Relaxed structures from a DFT study of these cases:
- bis(ethylbenzene)molybdenum adsorbed on bare Cu(111)
- the reaction Mo(PhEt)2 → Mo(PhEt)* + PhEt* (Mo(PhEt)2 = bis(ethylbenzene)molybdenum) on bare Cu(111)
- the reaction Mo(PhEt)2 → MoC8H10* + C8H10* (Mo(PhEt)2 = bis(ethylbenzene)molybdenum) on bare Cu(111)
- the reaction Mo(PhEt)2 → C16H19Mo* + H* (by C-H scission; Mo(PhEt)2 = bis(ethylbenzene)molybdenum) on bare Cu(111)

They can include metastable forms and reference structures, such as a clean host or a free molecule. Learned potentials proposed many of the starting structures, and made any amorphous part.

A slab (C16Cu108H20Mo, net moment 0.6 μB), relaxed in r2SCAN+rVV10 with the first 54 atoms held:
145
Lattice="13.0813 0 0 -6.5407 11.3288 0 0 0 30" pbc="T T F"
Cu 2.907 0 6
Cu 7.267 0 6
Cu 11.628 0 6
Cu 0.727 1.259 6
Cu 5.087 1.259 6
Cu 9.448 1.259 6
Cu -1.454 2.518 6
Cu 2.907 2.518 6
Cu 7.267 2.518 6
Cu 0.727 3.776 6
Cu 5.087 3.776 6
Cu 9.448 3.776 6
Cu -1.454 5.035 6
Cu 2.907 5.035 6
Cu 7.267 5.035 6
Cu -3.634 6.294 6
Cu 0.727 6.294 6
Cu 5.087 6.294 6
Cu -1.454 7.552 6
Cu 2.907 7.552 6
Cu 7.267 7.552 6
Cu -3.634 8.811 6
Cu 0.727 8.811 6
Cu 5.087 8.811 6
Cu -5.814 10.07 6
Cu -1.454 10.07 6
Cu 2.907 10.07 6
Cu 1.454 0 8.056
Cu 5.814 0 8.056
Cu 10.174 0 8.056
Cu -0.727 1.259 8.056
Cu 3.634 1.259 8.056
Cu 7.994 1.259 8.056
Cu 1.454 2.518 8.056
Cu 5.814 2.518 8.056
Cu 10.174 2.518 8.056
Cu -0.727 3.776 8.056
Cu 3.634 3.776 8.056
Cu 7.994 3.776 8.056
Cu -2.907 5.035 8.056
Cu 1.454 5.035 8.056
Cu 5.814 5.035 8.056
Cu -0.727 6.294 8.056
Cu 3.634 6.294 8.056
Cu 7.994 6.294 8.056
Cu -2.907 7.552 8.056
Cu 1.454 7.552 8.056
Cu 5.814 7.552 8.056
Cu -5.087 8.811 8.056
Cu -0.727 8.811 8.056
Cu 3.634 8.811 8.056
Cu -2.907 10.07 8.056
Cu 1.454 10.07 8.056
Cu 5.814 10.07 8.056
Cu 4.361 -0.001 10.102
Cu 8.719 0.003 10.098
Cu 13.079 0.002 10.095
Cu 2.179 1.256 10.101
Cu 6.54 1.258 10.103
Cu 10.898 1.261 10.099
Cu -0.002 2.517 10.101
Cu 4.359 2.515 10.102
Cu 8.72 2.517 10.103
Cu 2.178 3.772 10.101
Cu 6.541 3.774 10.102
Cu 10.9 3.775 10.103
Cu -0.002 5.032 10.101
Cu 4.359 5.031 10.1
Cu 8.72 5.033 10.101
Cu -2.18 6.292 10.102
Cu 2.177 6.289 10.096
Cu 6.542 6.289 10.097
Cu 4.36 7.549 10.093
Cu -4.358 7.55 10.099
Cu 0.001 7.551 10.101
Cu -2.177 8.81 10.1
Cu 2.178 8.812 10.095
Cu 6.542 8.808 10.092
Cu -4.357 10.069 10.095
Cu 0 10.07 10.101
Cu 4.359 10.07 10.095
Cu 11.624 0 12.133
Cu 0.724 1.257 12.141
Cu 5.087 1.257 12.143
Cu 9.447 1.257 12.146
Cu 2.906 2.514 12.141
Cu 7.267 2.516 12.144
Cu 11.626 2.514 12.144
Cu 0.725 3.773 12.142
Cu 5.087 3.773 12.14
Cu 9.447 3.774 12.144
Cu -1.455 5.032 12.143
Cu 2.905 5.032 12.136
Cu 7.267 5.033 12.144
Cu 0.725 6.291 12.141
Cu 5.089 6.29 12.133
Cu 9.447 6.29 12.139
Cu 2.903 7.549 12.117
Cu 7.266 7.547 12.131
Cu -1.452 7.55 12.14
Cu -3.633 8.809 12.134
Cu 0.727 8.811 12.141
Cu 5.086 8.81 12.121
Cu -5.811 10.07 12.115
Cu -1.453 10.069 12.141
Cu 2.906 10.072 12.13
Cu -3.633 11.327 12.141
Cu 0.727 11.327 12.143
H 3.676 7.921 14.376
H 6.729 9.561 14.373
H 2.846 5.137 14.972
H 5.173 6.075 14.998
H 7.431 7.29 14.962
H -3.567 8.694 14.982
H 12.174 0.34 15.085
H 2.552 10.02 15.065
H -3.216 7.002 15.328
H 4.042 3.899 15.352
C 3.522 8.12 15.437
C 6.653 9.792 15.436
C 3.579 4.817 15.719
C -3.72 7.892 15.71
C 2.884 9.32 15.827
C 6.023 10.991 15.839
C 4.634 5.903 15.937
C 7.869 7.623 15.912
C 4.011 7.19 16.391
C 7.152 8.855 16.379
H 3.042 4.593 16.643
H 7.724 6.814 16.633
H -3.241 8.191 16.646
H 5.372 5.571 16.673
Mo 4.934 9.245 16.817
C 2.725 9.614 17.204
C 5.876 11.275 17.22
H 11.915 0.85 17.539
H 2.268 10.545 17.513
C 3.837 7.493 17.77
C 7.004 9.157 17.761
C 3.198 8.693 18.176
C 6.373 10.356 18.181
H 4.227 6.811 18.517
H 7.358 8.448 18.5
H 3.103 8.923 19.23
H 6.248 10.558 19.237

A slab (C16Cu108H20Mo, net moment 0.8 μB), relaxed in r2SCAN+rVV10 with the first 54 atoms held:
145
Lattice="13.0813 0 0 -6.5407 11.3288 0 0 0 30" pbc="T T F"
Cu 2.907 0 6
Cu 7.267 0 6
Cu 11.628 0 6
Cu 0.727 1.259 6
Cu 5.087 1.259 6
Cu 9.448 1.259 6
Cu -1.454 2.518 6
Cu 2.907 2.518 6
Cu 7.267 2.518 6
Cu 0.727 3.776 6
Cu 5.087 3.776 6
Cu 9.448 3.776 6
Cu -1.454 5.035 6
Cu 2.907 5.035 6
Cu 7.267 5.035 6
Cu -3.634 6.294 6
Cu 0.727 6.294 6
Cu 5.087 6.294 6
Cu -1.454 7.552 6
Cu 2.907 7.552 6
Cu 7.267 7.552 6
Cu -3.634 8.811 6
Cu 0.727 8.811 6
Cu 5.087 8.811 6
Cu -5.814 10.07 6
Cu -1.454 10.07 6
Cu 2.907 10.07 6
Cu 1.454 0 8.056
Cu 5.814 0 8.056
Cu 10.174 0 8.056
Cu -0.727 1.259 8.056
Cu 3.634 1.259 8.056
Cu 7.994 1.259 8.056
Cu 1.454 2.518 8.056
Cu 5.814 2.518 8.056
Cu 10.174 2.518 8.056
Cu -0.727 3.776 8.056
Cu 3.634 3.776 8.056
Cu 7.994 3.776 8.056
Cu -2.907 5.035 8.056
Cu 1.454 5.035 8.056
Cu 5.814 5.035 8.056
Cu -0.727 6.294 8.056
Cu 3.634 6.294 8.056
Cu 7.994 6.294 8.056
Cu -2.907 7.552 8.056
Cu 1.454 7.552 8.056
Cu 5.814 7.552 8.056
Cu -5.087 8.811 8.056
Cu -0.727 8.811 8.056
Cu 3.634 8.811 8.056
Cu -2.907 10.07 8.056
Cu 1.454 10.07 8.056
Cu 5.814 10.07 8.056
Cu 4.331 4.988 10.028
Cu 2.183 1.255 10.115
Cu 6.546 1.262 10.095
Cu 10.9 1.264 10.098
Cu -0.002 2.519 10.097
Cu 4.354 2.506 10.116
Cu 8.722 2.523 10.096
Cu -2.178 3.78 10.102
Cu 2.173 3.774 10.12
Cu 6.537 3.787 10.113
Cu 0.001 5.045 10.101
Cu 8.719 5.033 10.114
Cu -2.187 6.296 10.104
Cu 2.191 6.303 10.125
Cu 6.574 6.295 10.054
Cu 0.004 7.551 10.105
Cu 4.348 7.573 10.061
Cu 8.713 7.552 10.113
Cu -2.182 8.806 10.1
Cu 2.183 8.803 10.117
Cu 6.537 8.798 10.109
Cu -4.364 10.065 10.109
Cu 0.003 10.067 10.102
Cu 4.362 10.078 10.094
Cu -2.183 11.321 10.109
Cu 2.186 11.326 10.1
Cu 6.54 11.322 10.099
Cu 5.076 6.207 11.895
Cu 11.625 0.019 12.133
Cu 0.709 1.261 12.127
Cu 5.107 1.253 12.122
Cu 9.449 1.266 12.135
Cu -1.459 2.529 12.144
Cu 7.279 2.526 12.124
Cu 0.716 3.791 12.131
Cu 9.444 3.784 12.142
Cu -1.457 5.043 12.144
Cu -1.454 7.55 12.145
Cu -3.643 8.794 12.137
Cu 0.737 8.803 12.147
Cu -1.447 10.055 12.136
Cu 2.908 10.074 12.142
Cu 7.256 10.064 12.137
Cu 0.738 11.321 12.129
Cu 2.897 2.523 12.166
Cu 5.086 3.771 12.156
Cu 2.919 5.049 12.18
Cu 7.252 5.054 12.201
Cu 0.736 6.302 12.151
Cu 9.438 6.297 12.152
Cu 7.225 7.543 12.229
Cu 2.955 7.552 12.249
Cu 5.082 8.845 12.158
Cu -3.638 11.308 12.159
Mo 5.156 7.101 14.095
H 7.011 0.518 14.576
H 1.234 1.415 14.84
H 7.251 3.012 14.782
H 4.101 10.609 14.784
C 2.314 1.349 14.93
H 2.612 3.481 14.901
C 2.941 0.105 15.022
C 3.087 2.507 14.967
H 2.64 9.652 14.957
H -4.189 10.523 14.994
C 4.473 2.422 15.119
H 5.056 3.336 15.143
C 4.321 0.03 15.177
C 5.11 1.185 15.247
H 6.31 9.661 15.223
H -1.742 10.386 15.256
C 6.596 1.05 15.45
C 3.591 9.898 15.444
C 5.844 8.723 15.499
C 7.359 2.348 15.648
H 7.718 7.614 15.568
C 4.422 8.657 15.57
C 6.645 7.563 15.697
H 8.426 2.153 15.763
H 2.731 7.326 15.86
C 3.811 7.4 15.857
C 6.024 6.32 16.002
H 6.625 5.426 16.097
C 4.605 6.242 16.086
H 4.126 5.285 16.245
H 6.766 0.378 16.298
H 7.011 2.884 16.535
H 9.288 0.124 16.699
C 3.335 10.54 16.808
H 4.274 10.798 17.301
H 2.789 9.859 17.464

A slab (C16Cu108H20Mo, net moment 0.6 μB), relaxed in r2SCAN+rVV10 with the first 54 atoms held:
145
Lattice="13.0813 0 0 -6.5407 11.3288 0 0 0 30" pbc="T T F"
Cu 2.907 0 6
Cu 7.267 0 6
Cu 11.628 0 6
Cu 0.727 1.259 6
Cu 5.087 1.259 6
Cu 9.448 1.259 6
Cu -1.454 2.518 6
Cu 2.907 2.518 6
Cu 7.267 2.518 6
Cu 0.727 3.776 6
Cu 5.087 3.776 6
Cu 9.448 3.776 6
Cu -1.454 5.035 6
Cu 2.907 5.035 6
Cu 7.267 5.035 6
Cu -3.634 6.294 6
Cu 0.727 6.294 6
Cu 5.087 6.294 6
Cu -1.454 7.552 6
Cu 2.907 7.552 6
Cu 7.267 7.552 6
Cu -3.634 8.811 6
Cu 0.727 8.811 6
Cu 5.087 8.811 6
Cu -5.814 10.07 6
Cu -1.454 10.07 6
Cu 2.907 10.07 6
Cu 1.454 0 8.056
Cu 5.814 0 8.056
Cu 10.174 0 8.056
Cu -0.727 1.259 8.056
Cu 3.634 1.259 8.056
Cu 7.994 1.259 8.056
Cu 1.454 2.518 8.056
Cu 5.814 2.518 8.056
Cu 10.174 2.518 8.056
Cu -0.727 3.776 8.056
Cu 3.634 3.776 8.056
Cu 7.994 3.776 8.056
Cu -2.907 5.035 8.056
Cu 1.454 5.035 8.056
Cu 5.814 5.035 8.056
Cu -0.727 6.294 8.056
Cu 3.634 6.294 8.056
Cu 7.994 6.294 8.056
Cu -2.907 7.552 8.056
Cu 1.454 7.552 8.056
Cu 5.814 7.552 8.056
Cu -5.087 8.811 8.056
Cu -0.727 8.811 8.056
Cu 3.634 8.811 8.056
Cu -2.907 10.07 8.056
Cu 1.454 10.07 8.056
Cu 5.814 10.07 8.056
Cu -0.001 0 10.101
Cu 4.36 0 10.101
Cu 8.719 0.002 10.101
Cu 2.179 1.257 10.102
Cu 6.539 1.26 10.102
Cu 10.899 1.259 10.102
Cu -0.002 2.516 10.102
Cu 4.359 2.516 10.103
Cu 8.719 2.517 10.103
Cu 2.178 3.771 10.099
Cu 6.539 3.774 10.102
Cu 10.9 3.774 10.103
Cu -0.002 5.03 10.099
Cu 4.359 5.03 10.095
Cu 8.721 5.033 10.102
Cu -2.18 6.291 10.102
Cu 2.179 6.29 10.094
Cu 6.543 6.291 10.095
Cu -4.357 7.551 10.098
Cu -0.001 7.551 10.098
Cu 4.362 7.551 10.09
Cu -2.179 8.81 10.1
Cu 2.179 8.813 10.095
Cu 6.542 8.811 10.095
Cu -4.359 10.069 10.101
Cu -0.001 10.072 10.099
Cu 4.359 10.072 10.096
Cu 2.907 -0.001 12.141
Cu 7.267 0 12.139
Cu 0.726 1.258 12.142
Cu 5.086 1.258 12.144
Cu 9.446 1.257 12.145
Cu 2.906 2.516 12.146
Cu 7.265 2.517 12.145
Cu 11.627 2.515 12.143
Cu 0.727 3.774 12.143
Cu 5.086 3.775 12.145
Cu 9.446 3.774 12.143
Cu -1.454 5.032 12.142
Cu 2.908 5.029 12.131
Cu 7.266 5.032 12.14
Cu 0.725 6.29 12.131
Cu 5.084 6.288 12.12
Cu 9.447 6.292 12.142
Cu -1.454 7.55 12.14
Cu 2.909 7.552 12.115
Cu 7.269 7.55 12.126
Cu -3.633 8.809 12.14
Cu 0.725 8.81 12.129
Cu 5.085 8.813 12.123
Cu -5.814 10.069 12.136
Cu -1.455 10.069 12.138
Cu 2.907 10.069 12.139
Cu 5.085 11.327 12.141
H 2.294 7.274 14.391
H 5.802 7.527 14.389
H 0.145 9.205 14.982
H 2.617 9.638 15.001
H -5.43 9.764 14.977
H 5.145 9.823 14.993
H 2.467 4.904 15.093
H 5.989 5.161 15.099
H 0.508 10.889 15.349
H 0.504 0.046 15.352
C 2.292 7.032 15.454
C 5.849 7.292 15.452
C 0.6 9.867 15.724
C 7.103 10.349 15.721
C 2.388 5.678 15.851
C 5.956 5.94 15.854
C 2.07 9.505 15.942
C 5.703 9.773 15.936
C 2.223 8.086 16.402
C 5.763 8.347 16.398
H 0.027 9.781 16.65
H -5.4 10.342 16.648
H 2.522 10.181 16.674
H 5.153 10.375 16.666
Mo 4.095 6.834 16.826
C 2.418 5.353 17.23
C 5.975 5.618 17.234
H 2.519 4.322 17.544
H 6.025 4.585 17.551
C 2.245 7.744 17.783
C 5.792 8.01 17.78
C 2.338 6.389 18.196
C 5.899 6.658 18.197
H 2.214 8.532 18.526
H 5.703 8.797 18.52
H 2.381 6.15 19.251
H 5.888 6.418 19.253

A slab (C16Cu108H20Mo), relaxed in r2SCAN+rVV10 with the first 54 atoms held:
145
Lattice="13.0813 0 0 -6.5407 11.3288 0 0 0 30" pbc="T T F"
Cu 2.907 0 6
Cu 7.267 0 6
Cu 11.628 0 6
Cu 0.727 1.259 6
Cu 5.087 1.259 6
Cu 9.448 1.259 6
Cu -1.454 2.518 6
Cu 2.907 2.518 6
Cu 7.267 2.518 6
Cu 0.727 3.776 6
Cu 5.087 3.776 6
Cu 9.448 3.776 6
Cu -1.454 5.035 6
Cu 2.907 5.035 6
Cu 7.267 5.035 6
Cu -3.634 6.294 6
Cu 0.727 6.294 6
Cu 5.087 6.294 6
Cu -1.454 7.552 6
Cu 2.907 7.552 6
Cu 7.267 7.552 6
Cu -3.634 8.811 6
Cu 0.727 8.811 6
Cu 5.087 8.811 6
Cu -5.814 10.07 6
Cu -1.454 10.07 6
Cu 2.907 10.07 6
Cu 1.454 0 8.056
Cu 5.814 0 8.056
Cu 10.174 0 8.056
Cu -0.727 1.259 8.056
Cu 3.634 1.259 8.056
Cu 7.994 1.259 8.056
Cu 1.454 2.518 8.056
Cu 5.814 2.518 8.056
Cu 10.174 2.518 8.056
Cu -0.727 3.776 8.056
Cu 3.634 3.776 8.056
Cu 7.994 3.776 8.056
Cu -2.907 5.035 8.056
Cu 1.454 5.035 8.056
Cu 5.814 5.035 8.056
Cu -0.727 6.294 8.056
Cu 3.634 6.294 8.056
Cu 7.994 6.294 8.056
Cu -2.907 7.552 8.056
Cu 1.454 7.552 8.056
Cu 5.814 7.552 8.056
Cu -5.087 8.811 8.056
Cu -0.727 8.811 8.056
Cu 3.634 8.811 8.056
Cu -2.907 10.07 8.056
Cu 1.454 10.07 8.056
Cu 5.814 10.07 8.056
Cu 4.356 0.003 10.089
Cu 8.721 0.001 10.084
Cu 2.177 1.256 10.098
Cu 6.531 1.27 10.081
Cu 10.898 1.251 10.09
Cu -0.007 2.503 10.084
Cu 4.354 2.519 10.094
Cu 8.715 2.521 10.093
Cu 2.184 3.78 10.096
Cu 6.536 3.782 10.092
Cu 10.898 3.767 10.088
Cu 0.005 5.035 10.101
Cu 4.363 5.039 10.086
Cu 8.729 5.035 10.087
Cu -2.166 6.305 10.11
Cu 2.173 6.299 10.128
Cu 6.546 6.294 10.081
Cu 4.346 7.554 10.12
Cu 8.71 7.553 10.104
Cu -2.167 8.797 10.113
Cu 2.165 8.804 10.125
Cu 6.531 8.806 10.112
Cu -4.357 10.066 10.091
Cu 0.003 10.062 10.11
Cu 4.373 10.056 10.095
Cu 6.542 11.319 10.096
Cu 0.014 7.55 10.181
Cu 11.649 0.027 12.122
Cu 7.266 0.068 12.091
Cu 0.734 1.243 12.143
Cu 5.085 1.266 12.137
Cu 9.457 1.289 12.122
Cu 2.917 2.497 12.14
Cu 7.27 2.53 12.138
Cu 11.63 2.509 12.136
Cu 0.738 3.704 12.096
Cu 5.101 3.752 12.13
Cu 9.443 3.776 12.14
Cu -1.484 4.995 12.101
Cu 2.961 4.994 12.139
Cu 7.286 5.019 12.109
Cu 5.119 6.249 12.121
Cu 9.433 6.287 12.126
Cu -3.654 8.808 12.129
Cu -5.8 10.073 12.124
Cu -1.485 10.102 12.111
Cu 2.938 10.133 12.086
Cu -3.638 11.327 12.138
Cu 0.724 6.181 12.19
Cu -1.471 7.549 12.212
Cu 7.255 7.537 12.16
Cu 2.889 7.565 12.204
Cu 5.089 8.829 12.206
Cu 0.723 8.912 12.222
H 4.85 8.978 13.866
C 2.185 7.552 14.246
C 1.409 6.327 14.299
Mo 4.366 7.327 14.309
H 1.947 5.389 14.42
C 0.007 6.283 14.408
C -0.742 7.479 14.418
C 1.382 8.759 14.415
C -0.03 8.698 14.451
H 1.489 10.91 14.454
H -0.489 5.332 14.578
H -1.804 7.463 14.644
H 7.441 9.323 14.636
H 3.048 10.101 14.623
H 7.479 6.819 14.733
H -0.58 9.614 14.652
H 5.997 4.81 14.822
C 1.993 10.048 14.91
C 6.517 6.882 15.233
C 5.664 5.743 15.259
C 6.909 9.346 15.597
H 6.268 10.232 15.57
C 6.057 8.118 15.709
C 4.461 5.783 16.029
H 3.849 4.894 16.118
C 4.77 8.189 16.347
C 1.856 10.162 16.432
C 4.026 7.001 16.57
H -4.549 10.348 16.618
H -4.497 8.586 16.749
H 4.43 9.139 16.736
C -5.161 9.453 16.737
H 0.807 10.257 16.718
H 2.388 11.041 16.802
H 2.254 9.279 16.933
H 3.075 7.048 17.084
H 7.421 9.505 17.707

A slab (C16Cu108H20Mo, net moment 0.6 μB), relaxed in r2SCAN+rVV10 with the first 54 atoms held:
145
Lattice="13.0813 0 0 -6.5407 11.3288 0 0 0 30" pbc="T T F"
Cu 2.907 0 6
Cu 7.267 0 6
Cu 11.628 0 6
Cu 0.727 1.259 6
Cu 5.087 1.259 6
Cu 9.448 1.259 6
Cu -1.454 2.518 6
Cu 2.907 2.518 6
Cu 7.267 2.518 6
Cu 0.727 3.776 6
Cu 5.087 3.776 6
Cu 9.448 3.776 6
Cu -1.454 5.035 6
Cu 2.907 5.035 6
Cu 7.267 5.035 6
Cu -3.634 6.294 6
Cu 0.727 6.294 6
Cu 5.087 6.294 6
Cu -1.454 7.553 6
Cu 2.907 7.553 6
Cu 7.267 7.553 6
Cu -3.634 8.811 6
Cu 0.727 8.811 6
Cu 5.087 8.811 6
Cu -5.814 10.07 6
Cu -1.453 10.07 6
Cu 2.907 10.07 6
Cu 1.454 0 8.056
Cu 5.814 0 8.056
Cu 10.174 0 8.056
Cu -0.727 1.259 8.056
Cu 3.634 1.259 8.056
Cu 7.994 1.259 8.056
Cu 1.454 2.518 8.056
Cu 5.814 2.518 8.056
Cu 10.174 2.518 8.056
Cu -0.727 3.776 8.056
Cu 3.634 3.776 8.056
Cu 7.994 3.776 8.056
Cu -2.907 5.035 8.056
Cu 1.454 5.035 8.056
Cu 5.814 5.035 8.056
Cu -0.727 6.294 8.056
Cu 3.634 6.294 8.056
Cu 7.994 6.294 8.056
Cu -2.907 7.553 8.056
Cu 1.454 7.553 8.056
Cu 5.814 7.553 8.056
Cu -5.087 8.811 8.056
Cu -0.727 8.811 8.056
Cu 3.634 8.811 8.056
Cu -2.907 10.07 8.056
Cu 1.454 10.07 8.056
Cu 5.814 10.07 8.056
Cu 4.36 0.001 10.1
Cu 2.181 1.258 10.1
Cu 6.54 1.258 10.102
Cu 10.898 1.253 10.096
Cu 0.001 2.516 10.095
Cu 4.362 2.518 10.101
Cu 8.718 2.514 10.099
Cu 2.183 3.776 10.098
Cu 6.54 3.775 10.103
Cu 10.897 3.774 10.092
Cu 0 5.035 10.094
Cu 4.361 5.034 10.102
Cu 8.717 5.034 10.096
Cu -2.184 6.294 10.091
Cu 2.183 6.292 10.099
Cu 6.54 6.293 10.103
Cu 0.001 7.552 10.095
Cu 4.362 7.551 10.101
Cu 8.718 7.554 10.098
Cu -2.184 8.815 10.096
Cu 2.181 8.81 10.1
Cu 6.54 8.81 10.102
Cu -4.363 10.071 10.101
Cu -0.001 10.07 10.1
Cu 4.36 10.067 10.101
Cu 2.178 11.326 10.101
Cu 6.539 11.327 10.1
Cu 7.266 0 12.141
Cu 0.726 1.257 12.135
Cu 5.086 1.258 12.142
Cu 9.446 1.258 12.141
Cu 2.907 2.517 12.138
Cu 7.267 2.517 12.144
Cu 11.626 2.512 12.116
Cu 0.728 3.777 12.13
Cu 5.086 3.775 12.144
Cu 9.442 3.776 12.132
Cu -1.456 5.034 12.121
Cu 2.906 5.034 12.144
Cu 7.266 5.033 12.146
Cu 0.727 6.291 12.134
Cu 5.086 6.292 12.143
Cu 9.442 6.29 12.13
Cu 2.907 7.55 12.139
Cu -1.456 7.555 12.115
Cu 7.267 7.55 12.144
Cu -3.636 8.809 12.14
Cu 0.726 8.811 12.135
Cu 5.086 8.809 12.142
Cu -1.456 10.07 12.139
Cu 2.907 10.069 12.14
Cu 7.266 10.068 12.142
Cu -3.635 11.327 12.14
Cu 5.086 11.326 12.141
H -1.262 3.341 14.375
H -1.469 6.805 14.385
H 0.918 1.397 14.978
H 1.045 3.905 14.98
H 0.894 6.462 14.954
H 0.515 8.943 14.97
H 9.445 3.205 15.077
H -3.834 6.702 15.122
H 2.546 1.966 15.34
H 2.198 8.54 15.308
C -1.503 3.282 15.436
C -1.698 6.829 15.451
C 1.521 1.935 15.715
C 1.18 8.465 15.696
C 10.223 3.209 15.834
C 0.98 3.35 15.924
C -3.047 6.765 15.868
C 0.787 7.002 15.904
C -0.447 3.328 16.385
C -0.628 6.877 16.384
H 1.506 1.363 16.646
H 1.464 6.526 16.619
H 1.119 9.028 16.63
H 1.595 3.887 16.654
Mo -1.917 5.033 16.826
C 9.898 3.184 17.213
C -3.353 6.744 17.252
H 8.863 3.156 17.528
H 8.701 6.668 17.581
C -0.788 3.295 17.766
C -0.95 6.864 17.77
C 10.938 3.22 18.179
C -2.3 6.799 18.203
H -0.001 3.354 18.509
H -0.15 6.874 18.501
H 10.695 3.226 19.234
H -2.526 6.765 19.261

A slab (C16Cu108H20Mo, net moment 0.8 μB), relaxed in r2SCAN+rVV10 with the first 54 atoms held:
145
Lattice="13.0813 0 0 -6.5407 11.3288 0 0 0 30" pbc="T T F"
Cu 2.907 0 6
Cu 7.267 0 6
Cu 11.628 0 6
Cu 0.727 1.259 6
Cu 5.087 1.259 6
Cu 9.448 1.259 6
Cu -1.454 2.518 6
Cu 2.907 2.518 6
Cu 7.267 2.518 6
Cu 0.727 3.776 6
Cu 5.087 3.776 6
Cu 9.448 3.776 6
Cu -1.454 5.035 6
Cu 2.907 5.035 6
Cu 7.267 5.035 6
Cu -3.634 6.294 6
Cu 0.727 6.294 6
Cu 5.087 6.294 6
Cu -1.454 7.552 6
Cu 2.907 7.552 6
Cu 7.267 7.552 6
Cu -3.634 8.811 6
Cu 0.727 8.811 6
Cu 5.087 8.811 6
Cu -5.814 10.07 6
Cu -1.454 10.07 6
Cu 2.907 10.07 6
Cu 1.454 0 8.056
Cu 5.814 0 8.056
Cu 10.174 0 8.056
Cu -0.727 1.259 8.056
Cu 3.634 1.259 8.056
Cu 7.994 1.259 8.056
Cu 1.454 2.518 8.056
Cu 5.814 2.518 8.056
Cu 10.174 2.518 8.056
Cu -0.727 3.776 8.056
Cu 3.634 3.776 8.056
Cu 7.994 3.776 8.056
Cu -2.907 5.035 8.056
Cu 1.454 5.035 8.056
Cu 5.814 5.035 8.056
Cu -0.727 6.294 8.056
Cu 3.634 6.294 8.056
Cu 7.994 6.294 8.056
Cu -2.907 7.552 8.056
Cu 1.454 7.552 8.056
Cu 5.814 7.552 8.056
Cu -5.087 8.811 8.056
Cu -0.727 8.811 8.056
Cu 3.634 8.811 8.056
Cu -2.907 10.07 8.056
Cu 1.454 10.07 8.056
Cu 5.814 10.07 8.056
Cu 2.228 6.29 10.029
Cu -0.002 0.003 10.104
Cu 2.18 1.265 10.099
Cu 6.535 1.259 10.097
Cu 10.9 1.259 10.105
Cu 0.002 2.526 10.113
Cu 4.353 2.517 10.105
Cu 8.714 2.511 10.095
Cu 2.166 3.783 10.127
Cu 6.539 3.773 10.101
Cu 10.888 3.772 10.09
Cu -0.016 5.015 10.065
Cu 4.363 5.026 10.106
Cu 8.721 5.035 10.103
Cu -2.179 6.292 10.107
Cu 6.544 6.29 10.096
Cu -4.356 7.551 10.1
Cu -0.017 7.567 10.057
Cu 4.37 7.556 10.11
Cu -2.183 8.806 10.104
Cu 2.171 8.805 10.13
Cu 6.541 8.812 10.102
Cu -4.356 10.073 10.093
Cu -0.001 10.061 10.109
Cu 4.351 10.068 10.138
Cu -2.178 11.324 10.101
Cu 2.178 11.315 10.112
Cu 0.813 6.304 11.921
Cu 2.907 0.005 12.133
Cu 11.643 0.025 12.149
Cu 0.735 1.287 12.133
Cu 5.077 1.255 12.145
Cu 9.437 1.264 12.126
Cu -1.457 2.529 12.137
Cu 2.898 2.526 12.149
Cu 7.257 2.509 12.14
Cu 5.085 3.769 12.144
Cu 9.43 3.764 12.133
Cu 7.267 5.028 12.144
Cu 5.102 6.277 12.134
Cu 9.444 6.289 12.148
Cu 2.918 7.535 12.144
Cu 7.277 7.543 12.136
Cu -3.637 8.811 12.133
Cu -5.801 10.073 12.119
Cu -1.464 10.064 12.147
Cu 0.7 11.319 12.125
Cu 0.705 3.827 12.244
Cu -1.483 5.014 12.152
Cu 2.914 5.037 12.174
Cu -1.459 7.537 12.187
Cu 0.689 8.767 12.2
Cu 5.104 8.796 12.158
Cu 2.88 10.064 12.185
Mo -0.172 6.158 14.097
H -5.45 10.033 14.515
H 1.796 9.834 14.745
H 0.874 1.19 14.785
C 2.869 9.969 14.836
H 9.307 0.789 14.867
H 3.299 7.856 14.859
H -2.665 8.742 14.862
C 3.716 8.858 14.919
C 3.415 11.248 14.918
C 11.332 0.09 15.089
H -3.045 6.323 15.062
C 5.085 9.035 15.089
H 11.732 1.094 15.161
H -2.033 4.046 15.182
H 5.732 8.166 15.163
C 5.643 10.318 15.197
H -1.131 9.472 15.29
C -2.02 6.208 15.395
C -5.955 10.457 15.403
C -1.445 4.909 15.463
C 1.1 0.537 15.636
C -1.872 8.736 15.62
H 2.186 0.533 15.748
C -1.244 7.374 15.657
H 0.378 3.776 15.828
C -0.08 4.755 15.834
C 0.121 7.204 16.046
C 0.697 5.906 16.143
H 0.735 8.08 16.219
H -5.657 9.802 16.23
H 1.751 5.799 16.364
H 0.664 0.982 16.535
H -2.901 10.124 16.933
C -2.445 9.133 16.981
H -3.208 8.422 17.305
H -1.665 9.156 17.745
